Within DFT (PBE), the (110) facet of cubic gallium(III) arsenide (d_slab = 10.2 Å) is found to have a mean nearest-neighbor separation of 2.482 Å, an extent of the slab's atomic coordinates along the surface normal of 8.626 Å and a shortest interatomic distance of 2.463 Å. Within DFT (PBE), the (11-20) facet of trigonal NiCuAl in P3m1, #156 (d_slab = 5.4 Å) is found to have a mean nearest-neighbor separation of 2.405 Å, an extent of the slab's atomic coordinates along the surface normal of 4.271 Å and a shortest interatomic distance of 2.329 Å. Within DFT (PBE), the (11-20) surface of Cd3Se2Te in P3m1 (4.5 Å film) is found to have a mean nearest-neighbor separation of 2.641 Å, an extent of the slab's atomic coordinates along the surface normal of 3.057 Å and a shortest interatomic distance of 2.604 Å. Within DFT (PBEsol), the (11-20) facet of rhombohedral ordered AlP0.5As0.5 in R3m, #160 (d_slab = 7.9 Å) is found to have a mean nearest-neighbor separation of 2.363 Å, an extent of the slab's atomic coordinates along the surface normal of 6.574 Å and a shortest interatomic distance of 2.327 Å. A (0001)-oriented film of Bi (bismuth) (approx. thickness 8 Å, In instead of the outermost Bi) was studied in DFT (PBEsol) (remark: doubtful), where its mean nearest-neighbor separation equals 2.859 Å, its height difference Δz between the highest and lowest atoms equals 4.856 Å and its distance from a substituted site to the nearest host atom in the film equals 2.859 Å. Within r2SCAN meta-GGA, the (010) facet of orthorhombic GaAl2As3 in Imm2, #44 (d_slab = 12.2 Å) is found to have a mean nearest-neighbor separation of 2.439 Å, an extent of the slab's atomic coordinates along the surface normal of 10.51 Å and a shortest interatomic distance of 2.420 Å. Within r2SCAN+D3(BJ), a nanosheet of 1T-SnSSe (5L) is found to have a mean nearest-neighbor separation of 2.627 Å, a height difference Δz between the highest and lowest atoms of 27.45 Å and a mean interlayer spacing ⟨d⟩ of 6.102 Å. Within DFT (PBE), the (11-20) surface of InGaAlAs3 in P3m1 (10.4 Å film) is found to have a mean nearest-neighbor separation of 2.502 Å, an extent of the slab's atomic coordinates along the surface normal of 9.244 Å and a shortest interatomic distance of 2.446 Å. Within DFT (PBE), the (100) facet of tetragonal Pd4S (tetrapalladium sulfide) in P-421c, #114 (d_slab = 7.8 Å) is found to have a mean nearest-neighbor separation of 2.273 Å, an extent of the slab's atomic coordinates along the surface normal of 6.991 Å and a shortest interatomic distance of 2.207 Å. Within DFT (PBEsol), the (010) facet of monoclinic Ge3SSeTe in Cm, #8 (d_slab = 7.9 Å) is found to have a mean nearest-neighbor separation of 2.547 Å, an extent of the slab's atomic coordinates along the surface normal of 6.391 Å and a shortest interatomic distance of 2.432 Å. The (11-20) facet of trigonal CaInAl2As in P3m1, #156 (d_slab = 6.6 Å) was studied in DFT (PBE), where its mean nearest-neighbor separation equals 2.734 Å, its extent of the slab's atomic coordinates along the surface normal equals 5.414 Å and its shortest interatomic distance equals 2.571 Å. A nanosheet of trigonal SnSTe in P3m1, #156 (4L) was studied in r2SCAN+D3(BJ), where its mean nearest-neighbor separation equals 2.728 Å, its height difference Δz between the highest and lowest atoms equals 21.87 Å and its mean interlayer spacing ⟨d⟩ equals 6.167 Å. The (11-20) surface of Ga3PAs2 in P3m1 (7.9 Å film) was studied in DFT (PBEsol), where its mean nearest-neighbor separation equals 2.383 Å, its extent of the slab's atomic coordinates along the surface normal equals 6.554 Å and its shortest interatomic distance equals 2.323 Å. Within rVV10, a nanosheet of orthorhombic CoSBr in Pmmn, #59 (1L nanosheet) is found to have a mean nearest-neighbor separation of 2.318 Å, a height difference Δz between the highest and lowest atoms of 5.492 Å, a lattice constant a of 3.425 Å and a b lattice parameter of 4.453 Å. Within DFT (PBEsol), the (110) surface of MnFe2Co in P4mm (7.9 Å film) is found to have a mean nearest-neighbor separation of 2.371 Å, an extent of the slab's atomic coordinates along the surface normal of 6.008 Å and a shortest interatomic distance of 2.323 Å. A (101) film of NiCu (about 8 Å thick ({111} on the underlying cubic axes), with Al for the outermost Cu) was studied in DFT-LDA, where its mean nearest-neighbor separation equals 2.429 Å, its height difference Δz between the highest and lowest atoms equals 6.243 Å and its distance from a substituted site to the nearest host atom in the film equals 2.460 Å.